DFT (PBEsol) gives Cu substituting for Rh (next to 2 Al and 10 Rh) in Rh7Al (Fm-3m) (1 in 28) an electronic DOS in a window of about ±0.4 eV centered on the Fermi energy of 0.993 states/eV per atom.
r²SCAN+SOC gives Hf$_{3}$ZnGa$_{3}$ (C2/m, no. 12) an electronic DOS in a window of about ±0.4 eV centered on the Fermi energy of 0.455 states/eV per atom.
HSE06 hybrid DFT gives a neutral Ga-on-Pd antisite defect in Sc$_{2}$Pd$_{2}$Ga (Immm, no. 71) (30-atom cell) an electronic DOS in a window of about ±0.4 eV centered on the Fermi energy of 0.465 states/eV per atom.
HSE06 hybrid DFT gives Hf substituting for Zr in ZrPdAs (P31m) (1 in 9) an electronic DOS in a window of about ±0.4 eV centered on the Fermi energy of 0.492 states/eV per atom.
r²SCAN-L gives the neutral Cr self-interstitial in Cr$_{2}$Ta$_{2}$C$_{3}$ (P$\bar{1}$, no. 2) (35-atom cell) an electronic DOS in a window of about ±0.4 eV centered on the Fermi energy of 0.542 states/eV per atom.
mBEEF predicts that Ni$_{2}$Cu$_{3}$Al$_{2}$In$_{3}$ (Cm, no. 8) has an electronic DOS in a window of about ±0.4 eV centered on the Fermi energy of 0.309 states/eV per atom.
DFT (PBEsol) gives TaNb3W5 (Imm2) an electronic DOS in a window of about ±0.4 eV centered on the Fermi energy of 0.622 states/eV per atom and a formation energy referenced to the I4/mmm phases of Nb$_{4}$W$_{5}$ and Ta$_{4}$W$_{5}$ of -0.338 meV atom⁻¹.
r²SCAN+SOC predicts that chromium metal (Im$\bar{3}$m, no. 229) has an electronic DOS in a window of about ±0.4 eV centered on the Fermi energy of 0.669 states/eV per atom.
BEEF-vdW predicts that a Bi atom occupying a Ta lattice site (next to 6 S) in TaWS$_{3}$Se (P1, no. 1) (1 in 4) has an electronic DOS in a window of about ±0.4 eV centered on the Fermi energy of 0.391 states/eV per atom.
r²SCAN+SOC gives a Ta atom occupying a Ti lattice site in Ti$_{2}$FePt (P4/mmm, no. 123) (1 in 16) an electronic DOS in a window of about ±0.4 eV centered on the Fermi energy of 0.793 states/eV per atom.
r2SCAN meta-GGA gives a Ta atom occupying a Ge lattice site in iron digermanide (I4/mcm, no. 140) (1 in 16) an electronic DOS in a window of about ±0.4 eV centered on the Fermi energy of 0.417 states/eV per atom, a spin polarization P close to the Fermi level of -4.90 %, a total spin magnetic moment of the cell of 13.15 Bohr magnetons and a max. atomic spin moment m$_{s}$ of 2.089 Bohr magnetons.
r²SCAN+D3(BJ)-ATM gives Pd substituting for Sn in Au5Sn (R32) (1 in 4) (remark: doubtful) an electronic DOS in a window of about ±0.4 eV centered on the Fermi energy of 0.346 states/eV per atom.
LAK predicts that Li8NbO6 (R-3) (remark: doubtful: a missing or small moment may come from starting with too little spin, or none) has an electronic DOS in a window of about ±0.4 eV centered on the Fermi energy of 0.382 states/eV per atom.
r2SCAN meta-GGA predicts that a Ge atom occupying an In lattice site in MgLa$_{3}$Pt$_{2}$AuIn$_{2}$ (Amm2, no. 38) (1 in 8) has an electronic DOS in a window of about ±0.4 eV centered on the Fermi energy of 0.594 states/eV per atom.
r2SCAN meta-GGA predicts that a Ti atom occupying a Ca lattice site in Ca$_{2}$MgAg$_{4}$Al$_{3}$ (P$\bar{4}$m2, no. 115) (12.5% Ti) has an electronic DOS in a window of about ±0.4 eV centered on the Fermi energy of 0.436 states/eV per atom.
r2SCAN meta-GGA gives a neutral Rh-on-Ni antisite defect in YRhNiB$_{2}$C (I$\bar{4}$m2, no. 119) (30-atom cell) an electronic DOS in a window of about ±0.4 eV centered on the Fermi energy of 0.213 states/eV per atom.
DFT (PBEsol) predicts that a neutral missing Ir atom in Ru$_{3}$Ir$_{2}$Cu$_{2}$Al$_{3}$ (P$\bar{1}$, no. 2) (30-atom cell) has an electronic DOS in a window of about ±0.4 eV centered on the Fermi energy of 0.888 states/eV per atom.
r2SCAN meta-GGA gives a neutral missing Al atom (next to 2 Al and 10 Pt) in Pt$_{11}$Al$_{5}$ (P2/m, no. 10) (32-atom cell) an electronic DOS in a window of about ±0.4 eV centered on the Fermi energy of 0.440 states/eV per atom.
r²SCAN+SOC gives Ru$_{2}$Pt$_{5}$AgAl$_{7}$ (Cm, no. 8) an electronic DOS in a window of about ±0.4 eV centered on the Fermi energy of 0.500 states/eV per atom.
WC predicts that Ga substituting for Si (next to 10 Ni) in CoNi7Si2Ge2 (Pm) (1 in 4) has an electronic DOS in a window of about ±0.4 eV centered on the Fermi energy of 0.486 states/eV per atom.
OFR2 predicts that CrCo$_{5}$ (P1, no. 1) (remark: doubtful) has an electronic DOS in a window of about ±0.4 eV centered on the Fermi energy of 1.110 states/eV per atom, a spin polarization P close to the Fermi level of -18.99 % and a max. atomic spin moment m$_{s}$ of 1.340 Bohr magnetons.
DFT (PBEsol) gives LaPdAlGaGe (C2, no. 5) (remark: doubtful: it relaxed to a cell whose proportions differ from the given one's by over 8%) an electronic DOS in a window of about ±0.4 eV centered on the Fermi energy of 0.273 states/eV per atom and a formation energy referenced to the Imm2 phases of LaPdGa$_{2}$Ge and LaPdAl$_{2}$Ge of 18.06 meV atom⁻¹.
HSE06 hybrid DFT gives Y$_{2}$Pd$_{4}$GaSn$_{3}$ (P$\bar{4}$m2, no. 115) an electronic DOS in a window of about ±0.4 eV centered on the Fermi energy of 0.408 states/eV per atom.
r2SCAN meta-GGA gives a neutral missing Tl atom in AgTlVF$_{6}$ (F$\bar{4}$3m, no. 216) (36-atom cell) an electronic DOS in a window of about ±0.4 eV centered on the Fermi energy of 0.359 states/eV per atom, a spin polarization P close to the Fermi level of 99.86 %, a total spin magnetic moment of the cell of 3 Bohr magnetons and a max. atomic spin moment m$_{s}$ of 0.784 Bohr magnetons.